First-principles data

GGA-PBEsol run on single Nb adatom at a square-microfacet (A-type) step on the Pd(111) surface (remark: the same calculation in r2SCAN+rVV10 missed its lab check on metal adatoms; the adatom is metastable, as it's lower once it enters or rearranges the surface) finished: adsorption energy at the step's foot, from the free atom (negative if bound) = -8.542 eV
RPBE run on single Pt adatom at a square-microfacet (A-type) step on the Os(0001) surface (remark: the same calculation in r2SCAN+rVV10 missed its lab check on metal adatoms) finished: adsorption energy at the step's foot, from the free atom (negative if bound) = -5.872 eV
RPBE run on a single Ru adatom at an A step (with a square microfacet) of Re(0001) (remark: the same calculation in r2SCAN+rVV10 missed its lab check on metal adatoms) finished: adsorption energy at the step's foot, from the free atom (negative if bound) = -6.434 eV
RPBE run on single Sn adatom at a densely packed step edge of Rh(100) (remark: the same calculation in r2SCAN+rVV10 missed its lab check on metal adatoms) finished: adsorption energy at the step's foot, from the free atom (negative if bound) = -4.922 eV
RPBE run on a single Ti adatom at a B step (with a triangular microfacet) of Co(0001) (remark: the same calculation in r2SCAN+rVV10 missed its lab check on metal adatoms) finished: adsorption energy at the step's foot, from the free atom (negative if bound) = -5.278 eV
r2SCAN+rVV10 run on single titanium adatom at the B-type step edge, with its triangular microfacet, on iridium (111) (remark: this method missed its lab check on metal adatoms; the program warned about an electronic state) finished: adsorption energy at the step's foot, from the free atom (negative if bound) = -7.194 eV